DFT results

Q: What does transition-state theory on optB88-vdW//r²SCAN+rVV10 give for the reaction HfCp(NMe2)3 → Hf(C5H5)(NMe2)2* + NMe2* (HfCp(NMe2)3 = (cyclopentadienyl)tris(dimethylamido)hafnium) at a full inhibitor layer of butyltrihydroxysilane (bound by Si(nBu)(OH)3 → SiC4H11O3* + ½ H2; 5.1 per nm²), less one molecule per cell, on Ru(0001) (clean surface) (surface cell area 1.57 nm², p = 10 Pa) (remark: not checked against measurements; from a constrained structure, not a true saddle; the final products' energy is unknown; the reference layer relaxed to a lower form; with estimated vibrations)?
A: The log10(net TOF / s⁻¹) at 150 °C, without competing reactions is -59.7, the log10(net TOF / s⁻¹) at 250 °C, without competing reactions is -49.6 and the log10(net TOF / s⁻¹) at 350 °C, without competing reactions is -42.7.

Task: estimate the optB88-vdW//r²SCAN+rVV10 result for the reaction Hf(MeCp)2Me2 → Hf(MeCp)Me2* + MeCp* (Hf(MeCp)2Me2 = dimethylbis(methylcyclopentadienyl)hafnium) at a full inhibitor layer of acetic acid (bound by AcOH → C2H3O2* + ½ H2; 7.4 per nm²) on bare W(110) (1.48 nm² cell) (remark: not checked against measurements; a surface atom is drawn up, over an unknown barrier; from a constrained structure, not a true saddle; its electronic state is in doubt; the inhibitors move aside, over an unknown barrier).
Answer: reaction barrier from the adsorbed state 9.49 eV

Task: estimate the RPBE//r²SCAN+rVV10 result for the reaction F* + MoOCl4 → Cl* + MoOFCl3 on fluorine-terminated TiN(111) with fluorine on every site that the next nitrogen layer would occupy (surface cell area 0.93 nm²) (remark: r2SCAN+rVV10 missed its lab check on barriers; a lower path may exist; a structure isn't fully relaxed; its electronic state is in doubt; other bonds change too; the path was followed in a higher electronic state; the saddle may be that of another motion).
Answer: transition-state level, with the zero of energy at the separated reactants 1.07 eV and maximum activation energy from any minimum along the reaction path -0.09 eV

Task: estimate the optB88-vdW//r²SCAN+rVV10 result for the reaction MoCl5 → MoCl5* (between the inhibitors) at a full inhibitor layer of aniline (bound by aniline → C6H6N* + ½ H2; 3.7 per nm²) on Cu(110) (clean surface) (surface cell area 1.08 nm²) (remark: not checked against measurements; the top may be a constrained point on the way into the layer).
Answer: transition-state level, with the zero of energy at the separated reactants -1.05 eV

Q: What does r²SCAN+rVV10 give for hydroxylated m-HfO2(-111) (2.3 terminal OH/nm², 2.3 bridging OH/nm²) (surface cell area 1.31 nm²) (remark: the reference surface relaxed to a lower form)?
A: The slab E_HOMO (vacuum level = 0) is -6.82 eV and the conduction band minimum of the slab relative to vacuum is -1.98 eV.

Q: What does transition-state theory on r²SCAN+rVV10 give for the reaction O-[C5H10F3Si]* + Ru(EtCp)2 → O-Ru(EtCp)* + [C5H10F3Si]EtCp (Ru(EtCp)2 = bis(ethylcyclopentadienyl)ruthenium) at a full inhibitor layer of (dimethylamino)dimethyl(3,3,3-trifluoropropyl)silane (bound by SiMe2(C2H4CF3)(NMe2) + H* → SiC5H10F3* + C2H7N; 2.1 per nm²), less one molecule per cell, on a-SiO2 with a surface OH coverage of 4.1 per nm² (surface cell area 1.45 nm², p = 10 Pa) (remark: not checked against measurements; a higher saddle may lie on the way; an unconfirmed saddle; one patch of a glass that a learned potential made; the separated products may be too high; the slab has a lower form; with estimated vibrations)?
A: The log10(net TOF / s⁻¹) at 150 °C, without competing reactions is -36.7, the log10(net TOF / s⁻¹) at 250 °C, without competing reactions is -30.3 and the log10(net TOF / s⁻¹) at 350 °C, without competing reactions is -26.0.

Q: What does transition-state theory on HSE06-D3(BJ)//r²SCAN+rVV10 give for the reaction Mo(cht)(CO)2* + H2 → MoH(CO)2(cht·H)* (and then MoC9H10O2 leaves to the gas) on Si(100)-(2×1), with one H on each dimer atom, carrying the product of Mo(cht)(CO)3 → Mo(cht)(CO)2* + CO (surface cell area 1.18 nm², p = 10 Pa) (remark: not checked against measurements; an upper limit; with estimated vibrations)?
A: The log10(net TOF / s⁻¹) at 150 °C, without competing reactions is -11.1, the log10(net TOF / s⁻¹) at 250 °C, without competing reactions is -8.3, the log10(net TOF / s⁻¹) at 350 °C, without competing reactions is -6.3 and the log10(net TOF / s⁻¹) at 450 °C, without competing reactions is -4.9.

Task: estimate the r²SCAN+rVV10 result for diethylzinc adsorbed on a full inhibitor layer of (dimethylamino)trimethylsilane (bound by SiMe3(NMe2) + H* → SiC3H9* + C2H7N; 2.7 per nm²), less one molecule per cell, on a-Al2O3 with a surface OH coverage of 7.2 per nm² (surface cell area 1.11 nm²) (remark: one patch of a glass that a learned potential made; the slab has a lower form).
Answer: minimum Zn(molecule)–O(surface) distance 2.18 angstrom, z(Zn, precursor) − z(top heavy atom, undisturbed layer) -1.8 angstrom and net Bader charge of the adsorbed molecule -0.03 e